Calculated properties

monoclinic C₈H₇CuO₂S (space group Pc) / r2SCAN + spin-orbit coupling / undoped Seebeck coefficient (600 K) 340 μV/K / undoped Seebeck coefficient (900 K) 390 μV/K
C2/c Bi2Se3O10(110) on I4/mmm BaO2(001) / r2SCAN+rVV10 with HSE06 band edges (remark: this method missed its lab check) / conduction offset (film less substrate) -0.78 eV
Y3Rh9Sn3Si2 (space group P-62m), holes / r2SCAN + spin-orbit coupling (remark: The undoped crystal's own electrons and holes change the coefficient by 10 μV/K or more up to 10²¹ per cm³ at 300 K, up to 10²¹ at 600 K and up to 10²¹ at 900 K, and the second set's often at heavier doping and lower temperature too. Those values, of which some even have their sign reversed, hang on the overlap, and on giving electrons and holes the same relaxation time. HSE06 gives these bands no gap) / Seebeck coefficient at 600 K (doping 1e+21 per cm³) 9 μV/K
hexagonal In₂MnTi₆ (space group P-62m) / r2SCAN + spin-orbit coupling / magnetic anisotropy constant 0.085 MJ/m³ / magnetic anisotropy energy 0.086 meV per magnetic atom
monoclinic Al₂Cu₂S₃Se (space group C2) / r²SCAN / powder d 3.97 pm/V / largest d with pump and harmonic polarised alike 6.49 pm/V / Miller ratio 0.027 pm/V
rhombohedral NiS(11-20)/chalcopyrite MgGeAs₂(110) contact / r2SCAN+rVV10 with HSE06 band edges (remark: this method failed a lab check: a barrier's change between two metals on one substrate) / electron barrier 0.92 eV / hole barrier 0.59 eV
baddeleyite-type NbON (space group P21/c), C on O's site / r2SCAN with HSE06 band edges / transition level above valence band (+4/+2) 1.56 eV / transition level below conduction band (+4/+2) 1.21 eV
hexagonal Fe₃Mn (space group P6₃/mmc) / r2SCAN + spin-orbit coupling / orbital moments (spins along c, Mn) 0.009 μB / orbital moments (spins along c, Fe) 0.058 μB / orbital moments (spins along a, Mn) 0.010 μB / orbital moments (spins along a, Fe) 0.056 μB
tetragonal Al₂BiS₄ (space group P4/nnc) / r2SCAN + spin-orbit coupling / undoped Seebeck coefficient (a, 900 K) 217 μV/K
monoclinic Fe₃Zn (space group P2/m) / r2SCAN + spin-orbit coupling / magnetic anisotropy constant 0.098 MJ/m³ / magnetic anisotropy energy 0.0099 meV per magnetic atom / magnetic anisotropy field 0.13 T / bound on the energy product 182 kJ/m³
orthorhombic LaNi₄Rh (space group Cmmm) / r2SCAN + spin-orbit coupling / orbital moments (spins along c, La) -0.007 μB / orbital moments (spins along c, Rh) 0.032 μB / orbital moments (spins along a, La) -0.007 μB / orbital moments (spins along a, Rh) 0.032 μB
tetragonal AuGa₄Rh₅ (space group P4/mmm) / r²SCAN / field gradient Vzz (Au) 5.16 ×10²¹ V/m² / field gradient's asymmetry (Au) 0.00 / quadrupole coupling size (Au) 68.3 MHz / highest NQR line (Au) 34.1 MHz
triclinic Cl₄LiPd (space group P-1) / r2SCAN+rVV10 shifted to the HSE06 gap / direct absorption at 589 nm 20 per μm
orthorhombic O₈Sn₃Ti (space group Immm), N on the O site (NO), site 4h at 0 0.2 0.5, in the growth that favours it most / r2SCAN with HSE06 band edges / formation energy with Fermi level at valence band top (charge +3) 0.70 eV
cubic FeGe / r2SCAN + spin-orbit coupling / orbital moments (spins along c, Ge) 0.000 μB / orbital moments (spins along b, Fe) 0.059 μB / orbital moments (spins along b, Ge) -0.002 μB
orthorhombic Fe₂La₂Mg (space group Cmmm) / r²SCAN / spin wave stiffness 1210 meV Å² / exchange stiffness 16 pJ/m